DFT results

[r2SCAN+rVV10] a shorted capacitor of polar (Pca21) Hf0.5Zr0.5O2 (001) between Ta-ended TaC(111) electrodes, 8 cation planes thick, ordered alloy, rock-salt TaC strained to fit the film, abrupt single-domain model, polarization counted from cubic fluorite (remark: this method missed its lab check; includes any change in the interface's bonding): change in the interfacial barrier EC − EF on ferroelectric switching (P away from minus toward the electrode) = -0.58 eV, thick-film-scaled ΔΦB for electrons (P away from electrode − P toward electrode) = -0.51 eV, effective screening length λ_eff = -0.041 Å